Simulation summary

ωB97X-D3(BJ) run on transition state of the gas-phase silylation Ti(N(CH3)2)2Cl2 + Si2H6 → Ti(N(CH3)2)2(SiH3)Cl + SiH3Cl, singlet PES finished: r_Ti–Cl (breaking bond) = 2.50 Å, Mayer bond order (MBO) of the Ti–Cl bond being broken = 0.54, length of the Si-Si bond being cleaved = 2.73 Å, Mayer bond index of the cleaving Si–Si bond = 0.39, interatomic distance R(Ti-Si) of the incipient bond = 2.63 Å, Mayer bond order of the developing titanium–silicon bond = 0.65